CaNi4Ga8 [I4/mmm, #139] / r2SCAN / interband part of Im ε(ω) at a photon energy of 3 eV 19 / interband part of Im ε(ω) at a photon energy of 5 eV 11
HgCdS2 [P21/m, #11] / r2SCAN+rVV10 shifted to the HSE06 gap / 589 nm refractive index for polarization 31° off the c-axis 2.57 / refractive index n along [010] at λ = 589 nm 2.96 / refractive index at 589 nm for light polarized at 35° to a 3.19
CaV4O9 [P4/n, #85] / r2SCAN+U / Vzz(Ca) 1.85 ×10²¹ V/m² / Ca quadrupolar asymmetry parameter ηQ 0.00 / absolute value of the nuclear quadrupole coupling constant of calcium 1.83 MHz / highest NQR transition frequency for Ca 0.392 MHz / Vzz(V) 6.92 ×10²¹ V/m² / V quadrupolar asymmetry parameter ηQ 0.57
PdZn2Al6 [Immm] / r2SCAN / bulk modulus B0 93 GPa
YCu2ScO2Se2 [P4mm, #99] / r2SCAN / first-neighbor distance r(Sc–O) 2.10 angstrom / first-neighbor distance r(Y–O) 2.23 angstrom / first-neighbor distance r(Cu–Se) 2.47 angstrom
TaAuZn [P4/nmm] / r2SCAN / ωp 6.45 eV / root-mean-square Fermi velocity 8.65 ×10⁵ m/s / product of electrical resistivity ρ and carrier mean free path λ 10.9 ×10⁻¹⁶ Ω m² / smallest intraband plasma frequency 4.98 eV / max. plasma freq. 7.06 eV / ρ × λ (best axis) 8.86 ×10⁻¹⁶ Ω m²
Ti4VO8 [P1] / r2SCAN+U / hydrostatic pressure coefficient of the energy gap -19.5 meV/GPa / theoretical volume deformation potential of the band gap aV 2.02 eV / theoretical V(∂Eg^dir/∂V) 2.17 eV / log-log slope of magnetic moment versus volume 0.57 / K 104 GPa
Ba3La3YTe8 [R-3m, #166] / r2SCAN+rVV10 / interband part of Im ε(ω) at a photon energy of 3 eV 6.3 / interband part of Im ε(ω) at a photon energy of 5 eV 8.7
Li2SrI4 [C2/m, #12] / r2SCAN+rVV10 shifted to the HSE06 gap / direct optical absorption onset E_onset at 1 μm⁻¹ 5.21 eV / theoretical onset energy in excess of the band gap Eg 0.17 eV / direct optical absorption onset E_onset at 10 μm⁻¹ 5.61 eV / direct contribution to the absorption coefficient at 589 nm 0.00 per μm / theoretical maximum power conversion efficiency of a 0.5 μm thick solar cell from direct absorption 0.0 %
YIrGa6 [P4/mmm, #123] / r2SCAN / interband part of Im ε(ω) at a photon energy of 0.5 eV 77 / interband part of Im ε(ω) at a photon energy of 0.75 eV 51 / interband part of Im ε(ω) at a photon energy of 1 eV 34 / interband part of Im ε(ω) at a photon energy of 1.25 eV 23 / interband part of Im ε(ω) at a photon energy of 1.5 eV 22 / interband part of Im ε(ω) at a photon energy of 2 eV 24
Y6MnSn2 [P-62m, #189] / r2SCAN / μ_0M_s 0.001 T / spin polarization at the Fermi level -67 %
MoNi2Ir [I-4m2, #119] / r2SCAN / enthalpy of formation -0.16 eV atom⁻¹
Li7OF5 [Cmcm, #63] / r2SCAN shifted to the HSE06 gap / refractive index in the long-wavelength limit 1.44 / high-frequency dielectric constant 2.08 / n at 589 nm 1.45 / Δn (long-wavelength limit) 0.025 / birefringence (λ = 589 nm) 0.026 / νd 85
WNi6Cu [P4/mmm, #123] / r2SCAN / interband part of Im ε(ω) at a photon energy of 0.5 eV 50 / interband part of Im ε(ω) at a photon energy of 0.75 eV 74 / interband part of Im ε(ω) at a photon energy of 1 eV 69 / interband part of Im ε(ω) at a photon energy of 1.25 eV 61 / interband part of Im ε(ω) at a photon energy of 1.5 eV 60 / interband part of Im ε(ω) at a photon energy of 2 eV 34
LaY2Al9 [R-3m] / r2SCAN / ωp 3.51 eV / root-mean-square Fermi velocity 4.83 ×10⁵ m/s / product of electrical resistivity ρ and carrier mean free path λ 20.8 ×10⁻¹⁶ Ω m² / smallest intraband plasma frequency 3.16 eV / max. plasma freq. 3.67 eV / ρ × λ (best axis) 19.4 ×10⁻¹⁶ Ω m²
CuAsTeSe [R3m, #160] / r2SCAN+rVV10 / volume 25.4 Å3/atom
Hf5Fe4Co [P4/mmm, #123] / r2SCAN / D(EF) 0.37 per eV per atom
K3AgMo2O8 [P-3m1, #164] / r2SCAN / first-neighbor distance r(Mo–O) 1.76 angstrom / first-neighbor distance r(Ag–O) 2.42 angstrom / first-neighbor distance r(K–O) 2.54 angstrom
Ag2InSn [P4/mmm, #123] / r2SCAN / Sn 5s electron count per atom (filled states) 1.6 / occupied Sn 5s band center relative to the Fermi level -7.11 eV / Sn 5p electron count per atom (filled states) 2.8 / occupied Sn 5p band center relative to the Fermi level -3.48 eV
NaLi2PdCl6 [P1, #1] / r2SCAN / volume 21.1 Å3/atom
HoZn2 [Imma, #74] / r2SCAN / bulk modulus B0 76 GPa
orthorhombic Eu2TiO5 / r2SCAN / C11 195 GPa / C12 87.7 GPa / C13 99.1 GPa / C22 243 GPa / C23 114 GPa / C33 195 GPa
SrAg3Zn [P63/mmc, #194] / r2SCAN / interband part of Im ε(ω) at a photon energy of 0.5 eV 61 / interband part of Im ε(ω) at a photon energy of 0.75 eV 50 / interband part of Im ε(ω) at a photon energy of 1 eV 33 / interband part of Im ε(ω) at a photon energy of 1.25 eV 27 / interband part of Im ε(ω) at a photon energy of 1.5 eV 23 / interband part of Im ε(ω) at a photon energy of 2 eV 10
Ti4NbCo3 [Pmmm] / r2SCAN / bulk modulus B0 142 GPa
antiperovskite Y3SnC / r2SCAN / volume 23.3 Å3/atom
Y5SbTe5 [C2/m, #12] / r2SCAN+rVV10 / C46 -0.2 GPa
Sr3Hf2ZrAs6 [C2/m] / r2SCAN / interband part of Im ε(ω) at a photon energy of 0.5 eV 1.1 / interband part of Im ε(ω) at a photon energy of 0.75 eV 0.34 / interband part of Im ε(ω) at a photon energy of 1 eV 6.1 / interband part of Im ε(ω) at a photon energy of 1.25 eV 20 / interband part of Im ε(ω) at a photon energy of 1.5 eV 20 / interband part of Im ε(ω) at a photon energy of 2 eV 14
VRuP [P-62m, #189] / r2SCAN / first-neighbor distance r(Ru–P) 2.32 angstrom / first-neighbor distance r(V–P) 2.51 angstrom
Ag3Ga7 [C2/m, #12] / r2SCAN / unscreened Drude plasma frequency ħω_p 7.52 eV / smallest principal Drude plasma energy ħω_p 6.81 eV / energy of the lowest-lying plasmon 12.52 eV / localized surface plasmon resonance quality factor −ε1/ε2 at 633 nm 1.3 / fraction of incident sunlight absorbed by an opaque specimen 16 % / luminous transmittance T_lum for a 10 nm thin film 12 %
Mg2Cd2O3(OH)2 [P-3m1] / HSE06 / theoretical minimum direct energy gap 2.75 eV / theoretical energy gap including spin-orbit interaction 2.74 eV
CuAl2 [I41/amd, #141] / r2SCAN / ρλ along the worst axis 15.7 ×10⁻¹⁶ Ω m²
Sr2PtZn3Al4 [P-4m2, #115] / r2SCAN / first-neighbor distance r(Pt–Al) 2.52 angstrom / first-neighbor distance r(Zn–Al) 2.52 angstrom / first-neighbor distance r(Sr–Zn) 3.32 angstrom